DFT results

Calculations on Rb11SbTe4 (No. 87) with r2SCAN+rVV10 yield a formation energy of -1.02 eV atom⁻¹.

Calculations on GaBe2Ge2N5 (No. 20) with DFT-HSE06 yield a theoretical Eg of 4.40 eV.

With r2SCAN+rVV10, we obtain for RbMg2BiTe (Pnma) a theoretical Eg of 1.09 eV.

With r2SCAN+rVV10, we obtain for HgAl2O4 (Fd-3m) an average electron effective mass of 0.27 m_0.